## tetragonal zircon bismuth orthovanadate(100) surface, film 11.0 angstroms in thickness
rev-vdW-DF2 results
electron affinity: 5.0 eV

## orthorhombic Rh2Ti(100) surface (No. 65), film 7.6 angstroms in thickness
HSE06 results
remark: doubtful: it includes the strain energy of another functional's geometry
surface energy: 2.6 J/m²

## tetragonal Fe5USi3 (No. 123), In at the Si position (InSi) (8-fold site), 1 of 12 replaced
PBEsol results
remark: doubtful
substitution energy E_sub: 2.7 eV

## monoclinic Al2Zn3Pd2(100) surface (No. 12), film 8.7 angstroms in thickness
HSE06 results
D(E) averaged from about 0.2 eV below to about 0.2 eV above E_F: 0.275 states/eV per atom